First-principles data

YLuTa2O8 (space group C2), +2% uniaxial strain along [010]
functional: r2SCAN meta-GGA
lattice constant a: 6.942 Å
lattice constant b: 11.13 Å
lattice constant c: 5.030 Å
density: 8.514 g/cm³
mean distance to the nearest neighbour: 1.960 Å
shortest distance from Ta to its first shell of neighbours: 1.867 Å